Calculated properties

Compound & Case & Functional & Remark & Energy of reaction for ligand uptake [eV] \\
\hline
chlorine-terminated m-HfO$_{2}$($\bar{1}$11) with a Cl surface density of 9.2 nm⁻² & reaction HfI2* + Cl* + HI(g) → HfI3* + HCl(g) at a top Hf atom (originally bonded to 4 O and 3 Cl), 1.31 nm² cell & HSE06-D3(BJ)//r2SCAN+rVV10 & not checked against measurements; includes the strain of a crowded layer; may include a rearrangement of the surface & -0.07 \\